We ran HSE06+SOC on positive charge carriers (holes) in AgCuIn<sub>2</sub>Te<sub>2</sub>Se<sub>2</sub> in C2 and found that its Seebeck coefficient at 600 K (doping 1e+18 per cm³) is 538 μV/K, its Seebeck coefficient at 600 K (doping 1e+19 per cm³) is 347 μV/K, its Seebeck coefficient at 600 K (doping 1e+20 per cm³) is 183 μV/K and its Seebeck coefficient at 600 K (doping 1e+21 per cm³) is 78 μV/K. When NH<sub>4</sub>Co(HCO<sub>2</sub>)Cl<sub>2</sub> in C2/c is calculated with r2SCAN+U+rVV10, the energy above hull is 51 meV/atom and the density is 2.31 g/cm³.